At the GGA-PBEsol level, TiNi5As (P4/mmm) shows an electronic density of states near the Fermi level (within about 0.2 eV) of 0.458 states/eV per atom. At the PET-OMat-S (machine-learned potential) level, CoAlY (Pnma) shows a lowest optical phonon frequency at Γ (imaginary shown as negative) of 104.7 cm^-1. At the HSE level, MgHfNi4 (No. 216) (biaxially strained by -1.2% in the (001) plane) shows an electronic density of states near the Fermi level (within about 0.2 eV) of 0.405 states/eV per atom. At the GGA-PBEsol level, Y2Al3InN6 (P1) shows a heat of formation of -1.18 eV atom⁻¹. At the WC level, fcc Cu shows a bulk modulus B0 of 170 GPa. In the lab, Cu (Fm-3m) shows a bulk modulus of 140 GPa (fcc). According to rev-vdW-DF2, Ge3Sc2Se3Te3 (No. 160) (biaxially strained by +1.2% in the (0001) plane) has an electronic density of states near the Fermi level (within about 0.4 eV) of 0.262 states/eV per atom, an energy difference ΔE with respect to the unstrained lattice of 2.069 meV per atom and a mean in-plane normal stress in the tension-positive convention of 1.036 GPa. At the SCC-DFTB+LJ (tight binding) level, C20H8S2 (No. 14) (at 3 GPa) shows a computed smallest direct gap of 2.012 eV. At the MS1 level, CuHgF5 (No. 12) shows a magnetic moment per atom of 0.25 μB/atom. At the MACE-MPA-0 (machine-learned potential) level, HfPdNiGa (F-43m) (on the lattice of TiPdNiGa) shows a C11 of 231.0 GPa, a C12 of 237.2 GPa and a C44 of 60.04 GPa. At the TM level, MgTiN2 (No. 141) shows an electronic density of states near the Fermi level (within about 0.2 eV) of 0.020 states/eV per atom. At the r²SCAN level, FeIrNi6 (No. 123) shows an electronic density of states near the Fermi level (within about 0.2 eV) of 1.055 states/eV per atom, a spin polarization around the Fermi energy of -68.70 % and a largest on-site spin moment of 3.242 μ_B. According to DFT-LDA, InTlBr6 (No. 148) has a modulus of rigidity (Hill average) of 13.78 GPa, an isotropic Young's modulus in the Voigt–Reuss–Hill (VRH) scheme of 37.03 GPa, a C11 of 57.68 GPa, a C12 of 32.69 GPa and a C13 of 30.43 GPa.